Simulation summary

HSE06 hybrid DFT predicts that polar orthorhombic (Pca21) HfO2 with Y on 3.12% of the cation sites and Ta on 3.12% of the cation sites (stress-free, one quasi-random Hf30YTaO64 cell, single domain, axis 1 the long one and 3 along the polarization as counted from fluorite) (remark: not checked against measurements) has a piezoelectric constant d33 of -1.7 pm/V, a piezoelectric constant d31 of -4.3 pm/V, a piezoelectric constant d32 of -1.4 pm/V, a piezoelectric constant d15 of -3.5 pm/V, a piezoelectric constant d24 of 5.6 pm/V and a piezoelectric constant d33,f of a clamped film (along c) of -3.24 pm/V.

r2SCAN meta-GGA predicts that wurtzite AlN doped with Sc (50% of all cation sites), with the dopants filling adjacent c-planes in sequence (stress-free, Al24Sc24N48 cell, single domain) has a piezoelectric constant d33 of 13.8 pm/V, a piezoelectric constant d31 of -5.7 pm/V, a piezoelectric constant d15 of -4.6 pm/V and a piezoelectric constant d33,f of a clamped film (along c) of 7.27 pm/V.

HSE06 hybrid DFT gives polar orthorhombic (Pca21) ZrO2 with Cr on 12.5% of the cation sites and compensating vacancies on 3.12% of the O sites (stress-free, one quasi-random Zr28Cr4O62 cell, single domain, axis 1 the long one and 3 along the polarization as counted from fluorite) (remark: not checked against measurements) a piezoelectric constant d33 of -1.5 pm/V, a piezoelectric constant d31 of -2.2 pm/V, a piezoelectric constant d32 of -2.3 pm/V, a piezoelectric constant d15 of -2.2 pm/V, a piezoelectric constant d24 of 7.9 pm/V and a piezoelectric constant d33,f of a clamped film (along c) of -2.82 pm/V.

DFT-LDA gives wurtzite Al0.67Sc0.33N with Ti on 8.33% of the cation sites and C on 8.33% of the anion sites (stress-free, one quasi-random Al28Sc16Ti4C4N44 cell, single domain) (remark: the same calculation in r2SCAN+rVV10 missed its lab check) a piezoelectric constant d33 of 54.6 pm/V, a piezoelectric constant d31 of -18.4 pm/V, a piezoelectric constant d15 of -1.7 pm/V and a piezoelectric constant d33,f of a clamped film (along c) of 21.28 pm/V.

HSE06 hybrid DFT predicts that wurtzite Al0.67Sc0.33N with Hf on 4.17% of the cation sites and C on 4.17% of the anion sites (stress-free, one quasi-random Al30Sc16Hf2C2N46 cell, single domain) (remark: the same calculation in r2SCAN+rVV10 missed its lab check) has a piezoelectric constant d33 of 29.1 pm/V, a piezoelectric constant d31 of -10.0 pm/V, a piezoelectric constant d15 of -1.7 pm/V and a piezoelectric constant d33,f of a clamped film (along c) of 15.14 pm/V.

DFT-LDA gives Y-doped polar orthorhombic Hf0.5Zr0.5O2 (Pca2₁) with Y on 6.25% of cation sites and charge-compensating vacancies on 1.56% of O sites (stress-free, one quasi-random Hf15Zr15Y2O63 cell, single domain, axis 1 the long one and 3 along the polarization as counted from fluorite) (remark: not checked against measurements) a piezoelectric constant d33 of -3.1 pm/V, a piezoelectric constant d31 of -0.1 pm/V, a piezoelectric constant d32 of -2.7 pm/V, a piezoelectric constant d15 of -1.2 pm/V, a piezoelectric constant d24 of 8.5 pm/V and a piezoelectric constant d33,f of a clamped film (along c) of -4.03 pm/V.

DFT (PBEsol) gives wurtzite-structure AlN containing 12.5 at.% boron and 12.5 at.% lanthanum relative to total cations (stress-free, one quasi-random Al36B6La6N48 cell, single domain) (remark: the same calculation in r2SCAN+rVV10 missed its lab check; uncertain, as one strain is very soft) a piezoelectric constant d33 of 9.5 pm/V, a piezoelectric constant d31 of -3.8 pm/V and a piezoelectric constant d15 of -10.2 pm/V.

HSE06 hybrid DFT gives In-substituted wurtzite AlN (8.33% cation-site substitution) (stress-free, one quasi-random Al44In4N48 cell, single domain) (remark: the same calculation in r2SCAN+rVV10 missed its lab check) a piezoelectric constant d33 of 5.2 pm/V, a piezoelectric constant d31 of -2.2 pm/V, a piezoelectric constant d15 of -3.0 pm/V and a piezoelectric constant d33,f of a clamped film (along c) of 3.92 pm/V.

r²SCAN+rVV10 gives polar orthorhombic (Pca21) ZrO2 with C on 3.12% of the cation sites (stress-free, one quasi-random Zr31CO64 cell, single domain, axis 1 the long one and 3 along the polarization as counted from fluorite) (remark: not checked against measurements) a piezoelectric constant d33 of -1.7 pm/V, a piezoelectric constant d31 of -2.4 pm/V, a piezoelectric constant d32 of -3.0 pm/V, a piezoelectric constant d15 of -2.8 pm/V, a piezoelectric constant d24 of 7.6 pm/V and a piezoelectric constant d33,f of a clamped film (along c) of -3.43 pm/V.

r²SCAN+rVV10 gives wurtzite-structure GaN containing 25 at.% magnesium and 8.33 at.% molybdenum relative to total cations (stress-free, one quasi-random Ga32Mg12Mo4N48 cell, single domain) (remark: this method missed its lab check; the gap is narrow, which makes responses unsure) a piezoelectric constant d33 of 5.4 pm/V, a piezoelectric constant d31 of -2.2 pm/V, a piezoelectric constant d15 of -3.5 pm/V and a piezoelectric constant d33,f of a clamped film (along c) of 3.87 pm/V.

HSE06 hybrid DFT predicts that wurtzite AlN with Be on 16.7% of the cation sites and Zr on 16.7% of the cation sites (stress-free, one quasi-random Al32Be8Zr8N48 cell, single domain) (remark: the same calculation in r2SCAN+rVV10 missed its lab check) has a piezoelectric constant d33 of 14.2 pm/V, a piezoelectric constant d31 of -5.3 pm/V, a piezoelectric constant d15 of -1.1 pm/V and a piezoelectric constant d33,f of a clamped film (along c) of 9.17 pm/V.

r2SCAN meta-GGA gives the polar Pca2₁ phase of HfO2 with 3.12 cat.% Ta and N on 1.56% of anion sites (stress-free, one quasi-random Hf31TaO63N cell, single domain, axis 1 the long one and 3 along the polarization as counted from fluorite) (remark: not checked against measurements) a piezoelectric constant d33 of -1.4 pm/V, a piezoelectric constant d31 of -4.1 pm/V, a piezoelectric constant d32 of -1.8 pm/V, a piezoelectric constant d15 of -3.5 pm/V, a piezoelectric constant d24 of 6.8 pm/V and a piezoelectric constant d33,f of a clamped film (along c) of -3.02 pm/V.